First-principles data

1. Hf2ON2 (No. 62): DFT-r2SCAN calculated band-gap energy 0.38 eV
2. GdPaO4 (No. 141): DFT-HSE06 calculated E_g (direct) 4.57 eV
3. MoSb2O8 (No. 2): DFT-r2SCAN ρ 5.98 g/cm3, energy above the convex hull of competing phases 53 meV per atom, cohesive energy (E_coh) 4.64 eV/atom
4. Na3La(O2)3 (No. 198): DFT-r2SCAN average volume per atom 12.5 Å³ per atom
5. Ba2Nb4O7 (No. 139): DFT-r2SCAN average volume per atom 15.8 Å³ per atom
6. Be2BPN4 (P21/c): TASK excess of the minimum direct energy gap over E_g (DFT, TASK functional) 0.19 eV
7. Zn2As2O7 (C2/c): DFT-r2SCAN shear modulus G 37 GPa, Young's modulus 96 GPa
8. Ti2AsSe2(0001) slab (No. 166): DFT-r2SCAN vacuum work function 5.30 eV
9. Hg9Cd11Te4S16 (P-4): DFT-HSE06 calculated E_g (direct) 0.98 eV, calculated energy gap including spin-orbit interaction 0.84 eV
10. orthorhombic GeSe: r²SCAN+D4 calculated band-gap energy 0.15 eV; vs observed: band gap = 1.1 eV (orthorhombic distorted rocksalt)
11. Ba3Si4Se (No. 62): DFT-HSE06 calculated band-gap energy 1.83 eV
12. CsScHf3N5(001) slab (No. 12): r²SCAN+rVV10 surface energy γ 0.14 J/m2